{"compound": "cubic ordered Ga₀.₂₅Al₀.₇₅P", "space_group": "P4̄3m", "system": "Be atom occupying an Al lattice site, ordered alloy, elemental reference states for all atomic chemical potentials", "method": "r2SCAN with HSE06 band edges", "remark": "not checked against measurements", "defect formation energy at mid-gap [eV]": 1.09, "equilibrium charge state for a mid-gap Fermi level [e]": -1}
{"compound": "Ru₁ on α-cristobalite SiO₂(101) bearing 4.9 Cl per nm²", "system": "no reaction with the surface", "method": "rev-vdW-DF2", "remark": "the same calculation in r2SCAN+rVV10 missed its lab check; may include a change of the surface itself; rests on an intact structure that is metastable against reacting with the surface", "Eb = E_slab + E_atom − E_slab+atom [eV]": 1.10}
{"compound": "bare Si0.5Ge0.5(100), with buckled dimers (p(2×2))", "system": "surface Ge atom (bonded to Si and 2 Ge, and to Mo of the adsorbate; 0.5 Å below the adsorbate-free surface's top heavy atom) beside reacted Mo(CO)6 (split into C5MoO5 (on Ge and Si) and CO (on Si)), coverage 0.82 per nm²", "method": "r2SCAN on r2SCAN+rVV10 geometries", "remark": "one random arrangement of the alloy; other products may be lower", "ground-state partial charge on Ge from Bader analysis [e]": -0.15, "Bader charge of Ge with the core hole (hole charge included) [e]": -0.56}
{"compound": "O_i near the a-Al₂O₃/a-SiO₂ interface", "system": "in a-SiO₂, 5.6 Å from interface 1, nearest neighbours 1 O + 1 Si (q = +1) and 2 Si (q = -2)", "method": "HISS", "remark": "one site in one model; a metastable level in HSE06; not converged with the cell's size; the same calculation in HSE06 missed its lab check", "Fermi level above the amorphous Al₂O₃ VBM at which charge states 0 and -1 have equal formation energy [eV]": 4.38, "Fermi level above the amorphous Al₂O₃ VBM at which charge states -1 and -2 have equal formation energy [eV]": 3.71}